Within r²SCAN+rVV10, RuTe₈Cl₂ [C2/c] is found to have an electron density of states mass of 1.5 m_e, an effective density of conduction states at 300 K of 4.7e+19 per cm³, a distance to the next conduction band of 0.55 eV, a hole mass of 0.64 m_e, a hole density of states mass of 1.3 m_e and an effective density of valence states at 300 K of 3.9e+19 per cm³.

Ba₄Au₃Br [Cmmm] was studied in DFT (r2SCAN), where its elastic constant (C44) equals 8.6 GPa, its elastic constant (C55) equals 21.5 GPa and its elastic constant (C66) equals 8.0 GPa.

Ca3NBr3 [P21/m] was studied in hybrid DFT (HSE06), where its calculated least direct gap equals 3.74 eV and its calculated band gap with spin-orbit coupling equals 3.74 eV.

Within DFT (r2SCAN), YTh₂P₃ [Immm] is found to have an interband ε2 (0.5 eV) of 4.3, an interband ε2 (0.75 eV) of 1.5, an interband ε2 (1 eV) of 0.93, an interband ε2 (1.25 eV) of 0.78, an interband ε2 (1.5 eV) of 0.76 and an interband ε2 (2 eV) of 2.7.